{"compound": "Mo1 O6 Ta1 V2", "space_group": "P1", "method": "DFT-r2SCAN", "remark": "doubtful", "largest local magnetic moment (spin contribution) [μ_B]": 2.111}
{"compound": "Al1 Pd2 Pt13", "space_group": "Amm2", "system": "middle pair", "method": "DFT-HSE06", "density of states within about 0.4 eV of the Fermi energy [states/eV per atom]": 0.930}
{"compound": "Al4 Ca1 Ni2 Sc1", "space_group": "Amm2", "system": "(010) slab, 4.0 Å film", "method": "DFT-PBEsol", "surface energy γ [J m-2]": 1.59}
{"compound": "Ga1 Sc5 Te4", "space_group": "I4/m", "system": "(100) slab, 9.1 Å film", "method": "DFT-HSE06", "calculated band gap [eV]": 0.00}
{"compound": "Cu2 Ga1 Pd1 Zr8", "space_group": "P422", "method": "SevenNet-0 (machine-learned potential)", "polycrystalline shear wave velocity [km s⁻¹]": 1.347, "elastic Debye temperature θ_D [K]": 168.7}
{"compound": "B1 C7 K8", "space_group": "P1", "system": "middle pair", "method": "DFT-HSE06", "minimum B–B separation [Å]": 4.689}
{"compound": "Sc4ZrTaCo6", "space_group": "I4/mmm", "method": "DFT-r2SCAN", "density of states within about 0.4 eV of the Fermi energy [states/eV per atom]": 0.407, "spin polarization near the Fermi level [%]": 52.55, "Voigt–Reuss–Hill shear modulus [GPa]": 74.27, "VRH Young's modulus [GPa]": 185.5, "largest local magnetic moment (spin contribution) [μ_B]": 1.245, "alloy formation enthalpy from the P4/mmm parent compounds Sc₂ZrCo₃ and Sc₂TaCo₃ [meV atom⁻¹]": 5.485}
{"compound": "Ca1 Fe1 Ru1 Si2", "space_group": "I-4m2", "system": "V(Si) (q = 0), 25-atom cell", "method": "HISS", "remark": "doubtful: the cells may be in different spin or electronic states, so their differences needn't come from the stated change", "density of states within about 0.4 eV of the Fermi energy [states/eV per atom]": 0.342}
{"compound": "Ba1 Cu2 In1", "space_group": "R-3m", "system": "Oᵢ (q = 0), 32-atom cell", "method": "DFT-PBEsol", "density of states within about 0.4 eV of the Fermi energy [states/eV per atom]": 0.496}
{"compound": "Ag1 Pd1 Sc1", "space_group": "I4mm", "method": "DFT-r2SCAN", "density of states within about 0.2 eV of the Fermi energy [states/eV per atom]": 0.579, "average electron speed at the Fermi level [10⁵ m/s]": 4.328}
{"compound": "Mg1 Sb2 Zr1", "space_group": "P-3m1", "system": "(10-10) slab, 10.6 Å film", "method": "MS-B86bl", "density of states within about 0.2 eV of the Fermi energy [states/eV per atom]": 0.328}
{"compound": "Au1 C2 Si1 V4", "space_group": "P-6m2", "method": "SevenNet-l3i5 (machine-learned potential)", "atomic volume [Å3/atom]": 12.0}